{"compound": "V-doped 3C-SiC (F-43m, 7.6×10²⁰ cm⁻³, 1.56% of Si sites substituted)", "system": "without spin-orbit coupling, r2SCAN cell size and shape kept as before doping, periodically spaced neutral dopants, local point group -42m", "method": "LAK on r2SCAN geometries", "remark": "not checked against measurements; another form is close in energy, and other methods may prefer it", "calculated mean energy of the second-lowest majority-spin V d level in the gap (above the valence band edge) [eV]": 2.11, "calculated bottom of the second-lowest majority-spin V d level in the gap (above the valence band edge) [eV]": 2.04, "calculated top of the second-lowest majority-spin V d level in the gap (above the valence band edge) [eV]": 2.14, "filling of the second-lowest majority-spin V d level in the gap [%]": 0.0, "share on V of the second-lowest majority-spin V d level in the gap [%]": 85}